Computed values

Calculations on Cs2TlBiBr6 in P21/c with r2SCAN+rVV10 yield a calculated density of 4.84 g/cm³, a decomposition energy ΔE_d (compound minus competing phases) of 18 meV/atom and a cohesive energy of 2.92 eV per atom. Calculations on orthorhombic RbLi3Cl4 in Pmmm, #47 with HSE06 yield a theoretical E_g^dir of 6.40 eV. With r2SCAN, we obtain for cubic TaMoRe2 in Fm-3m, #225 a magnetization M of 0.0 μ_B/atom. Calculations on PdBi2 in I4/mmm with PBE yield a ΔE_f of -0.2 eV per atom. Calculations on chalcopyrite MgSiP2 with DD-r2SCANH yield a DD-r²SCANH E_g(min. direct) − E_g(fundamental) of 0.00 eV. With r2SCAN+rVV10, we obtain for monoclinic Ga3Al2SbAs4 in Cm, #8 a hole effective mass in the heaviest direction of 8.12 m_0, a splitting between the top two valence bands at the VBM of 0.22 eV, a smallest splitting between the lowest and next conduction bands near the conduction band minimum of 0.17 eV, a minimum splitting between the top two valence bands near the VBM of 0.13 eV, a splitting between the spin-up and spin-down conduction band minima of 0.00 eV and an energy separation between the VBM and the opposite-spin valence band edge of 0.00 eV. Calculations on Hg3GaSn2F9 in P-1 with r2SCAN yield a volume per atom of 20 A^3/atom. Calculations on orthorhombic TlTaB2O6 in Pmn21, #31 with HSE06 yield a theoretical E_g^dir of 5.09 eV and a bandgap calculated with spin–orbit coupling (SOC) of 4.85 eV.